First-principles data

When cyclo[C(CHC)CCCHCHCH]_ad → CCHCHCHC(C)CHC_ad on the (101̄1) surface of Ru is calculated with harmonic transition-state theory on optB88-vdW//rev-vdW-DF2 (remark: the same calculation in rev-vdW-DF2 missed its lab check on barriers; the barrier may be far too high, as the path may not begin at the reactant's lowest pose), the decadic logarithm of the forward rate coefficient in s⁻¹ at 200 °C is 2.3, the decadic logarithm of the forward rate coefficient in s⁻¹ at 300 °C is 4.3, the decadic logarithm of the forward rate coefficient in s⁻¹ at 400 °C is 5.7 and the 300 °C reverse rate constant, log10(k/s⁻¹) is 1.4.
We ran harmonic transition-state theory on r²SCAN+rVV10//rev-vdW-DF2 on the CCCHCHCCHO* + O* → CCCHCHCCO* + OH* step on the (111) surface of Mo (remark: the same calculation in rev-vdW-DF2 missed its lab check on barriers) and found that its log10 of the site-normalized forward rate constant in s⁻¹ at unit coverages, 200 °C is 3.2, its log10 of the site-normalized forward rate constant in s⁻¹ at unit coverages, 300 °C is 5.0, its log10 of the site-normalized forward rate constant in s⁻¹ at unit coverages, 400 °C is 6.3 and its base-10 logarithm of the per-site reverse rate constant in s⁻¹ at 300 °C and unit coverages is 4.2.